First-principles data

iron(II) perrhenate (FeRe<sub>2</sub>O<sub>8</sub>) (R-3) by r2SCAN+U -> mean atomic volume 27.9 A^3/atom
NaNiMnF<sub>6</sub> (P1) by r2SCAN+U -> mean atomic volume 12.6 A^3/atom
MgAu<sub>4</sub> (I4/m) by DFT-PBE -> mean atomic volume 17.9 A^3/atom
LiCaSb (Pnma) by r2SCANh -> mean atomic volume 24.6 A^3/atom